Computed values

SevenNet-l3i5 (machine-learned potential) gives BaCaNb2O6 (P4/mmm) a lowest zone-centre optic mode frequency (negative when imaginary) of -98.85 cm-1.